Simulation summary

PtClBr3 (Cc) by rVV10 => E_f -0.57 eV/atom
YPtSb (F-43m) by GGA-PBEsol => E_f -1.24 eV/atom
PdAg₃ (No. 221) by HSE (remark: doubtful: it includes the strain energy of another functional's geometry) => E_f -0.11 eV/atom
MoGeP (No. 129) by PET-MAD-S 1.6 (machine-learned potential) => E_f -0.15 eV/atom
RbSnS₂F (No. 11) by WC => E_f -1.42 eV/atom
MgHfSiO₅ (No. 15) by GGA-PBEsol => E_f -3.05 eV/atom
Hf₂CN₄ (No. 164) by WC (remark: doubtful: it includes the strain energy of another functional's geometry) => E_f -1.24 eV/atom
CsNaOsO₄ (No. 82) by GGA-PBEsol => E_f -1.36 eV/atom
PtPdTe₃S (No. 156) by r2SCAN+D3(BJ) => E_f -0.36 eV/atom
SrGeN2 (I-42d) by LDA (remark: doubtful: it includes the strain energy of another functional's geometry) => E_f -0.89 eV/atom
WAg₂Cu (No. 123) by r²SCAN => E_f 0.47 eV/atom
CdAt2 (P42/nmc) by LDA => E_f -0.57 eV/atom